Formula, Symmetry, Method, Result
KTl2YBr6, R3, r²SCAN shifted to the HSE06 gap + spin-orbit coupling, refractive index at 589 nm (across c) 1.98; refractive index at 589 nm (along c) 1.93
KAcTe2, R-3m, r²SCAN+rVV10, calculated least direct gap 2.57 eV; calculated band gap with spin-orbit coupling 1.88 eV
Ba2TaO4, I4/mmm, r²SCAN+rVV10, shear modulus 19.9 GPa; Young's modulus 50.9 GPa; Poisson ratio 0.28; density 5.76 g/cm³; hydrostatic bulk modulus 22.5 GPa; universal anisotropy index 48
BiSb2Te3, P-3m1, r²SCAN+rVV10, states at Fermi level with spin-orbit coupling 0.04 per eV per atom
Ti4Mo3, C2/m, r2SCAN, volume 16.1 Å³ per atom
La2FePd3As4, P-4m2, r2SCAN, formation energy -0.91 eV per atom
Ni2Te3, R-3c, r2SCAN, absorption of a small sphere in water (400 to 700 nm) 19 μm²/μm³; absorption of a small sphere in water (700 to 1350 nm) 4.8 μm²/μm³
Ac2Ta2O7Cl2, C2/m, r²SCAN + spin-orbit coupling, valence spin splitting 0.00 meV; valence spin splitting coefficient α 0.00 eV Å; conduction spin splitting 0.00 meV; conduction spin splitting coefficient α 0.00 eV Å
Ca3ZnAl4O10, Pca21, r²SCAN shifted to the HSE06 gap, refractive index at long wavelengths 1.67; electronic permittivity 2.80; refractive index at 589 nm 1.69; birefringence at long wavelengths 0.007; birefringence at 589 nm 0.007; Abbe number 54
PuO2(O2)·4H2O, C2/c, r²SCAN+rVV10 shifted to the HSE06 gap, refractive index at long wavelengths 1.74; electronic permittivity 3.03; refractive index at 589 nm 1.80; birefringence at long wavelengths 0.205; birefringence at 589 nm 0.305; Abbe number 9.8
C16H28Co2N2O22P4, P-1, r²SCAN+rVV10, "electrons per atom (filled shells, N 2p) 3.0; band centre from the valence band top (filled shells, N 2p) -7.71 eV; electrons per atom (filled shells, H 1s) 0.5; band centre from the valence band top (filled shells, H 1s) -7.93 eV; electrons per atom (filled shells, Co 3d) 7.2; band centre from the valence band top (filled shells, Co 3d) -1.79 eV"
C14H10FNO2, P-1, r²SCAN+rVV10, "electrons per atom (filled shells, N 2p) 3.7; band centre from the valence band top (filled shells, N 2p) -5.57 eV; electrons per atom (filled shells, F 2p) 5.3; band centre from the valence band top (filled shells, F 2p) -6.35 eV"